Computed values

- ferroelectric LiTaO3 (space group R3c), (11-20) surface, 10.4 Å film: PBEsol VBM depth below vacuum 6.84 eV
- (110)-oriented ordered MgS₀.₅Se₀.₅ surface (space group P4/mmm), 10.6 Å film: PBEsol VBM depth below vacuum 5.52 eV
- H₄SnN₂F₂ (space group C2/m), freestanding sheet, 1 layer: r²SCAN+D3(BJ) VBM depth below vacuum 6.26 eV
- (100)-oriented LaSiGeTaO₈ surface (space group I4̄m2), 3.5 Å film: r2SCAN VBM depth below vacuum 6.96 eV